DFT results

- gaseous InOF, name: fluorooxoindium: ωB97M-V without VV10//ωB97X-D3(BJ) magnitude of the dipole moment 2.51 D
- single gas-phase pair of neutral S and Y atoms, lowest-lying state found, taken as positive with the positive pole at Y: scalar-relativistic r2SCAN dipole moment at R = 0.5 Å 2.85 D, dipole moment at R = 0.6 Å 3.54 D, dipole moment at R = 0.7 Å 3.25 D, dipole moment at R = 0.8 Å 2.42 D, dipole moment at R = 0.9 Å 1.90 D, dipole moment at R = 1 Å 0.89 D